Calculated properties

## Cl5Cu4S2 [P-1]
r²SCAN results
G-modulus: 10.0 GPa
elastic modulus: 26.6 GPa
Poisson's ratio (μ): 0.32
calculated density: 3.29 g/cm³
bulk modulus B: 17.6 GPa
universal anisotropy index A^U: 8.2

## O8PbRb3Tl3 [R-3m]
r²SCAN results
distance to the convex hull: 1 meV per atom
cohesive energy: 3.39 eV per atom
calculated density: 7.51 g/cm³
formation energy per atom including spin-orbit coupling: -1.087 eV per atom

## Sc4Te9Y2 [P-3c1]
r2SCAN+rVV10 results
C11: 76.7 GPa
C12: 35.8 GPa
C13: 40.7 GPa
C33: 83.5 GPa
C44: 29.4 GPa
C14: -5.4 GPa

## AgZn6Ga5 [Pmmm]
r²SCAN results
Ga–Ga nearest-neighbor distance: 2.45 Å
Zn–Zn nearest-neighbor distance: 2.46 Å
nearest-neighbour bond length d(Ag–Zn): 2.72 Å
nearest-neighbour bond length d(Zn–Ga): 2.72 Å